bare TiSi<sub>2</sub> (C54) (001), MoCl5 adsorbed on a full inhibitor layer of butanethiol (bound by BuSH → C4H9S* + H*; 5.1 per nm²), A = 1.57 nm², P = 10 Pa
functional: transition-state theory on optB88-vdW//r2SCAN+rVV10
remark: not checked against measurements; each molecule is taken to wait as the bound ion; the adsorbed precursor is ionized, so this holds only at about one per cell; the slab has a lower form; with estimated vibrations
log10 of the equilibrium fractional coverage by the intact molecule at 400 °C, ignoring reactions: -2.2

gas-phase reaction e + SO<sub>2</sub>F → SO<sub>2</sub> + F⁺ + 2e
functional: ωB97M-V//ωB97X-D3(BJ)
remark: not checked against measurements
0 K thermochemical threshold energy: 19.21 eV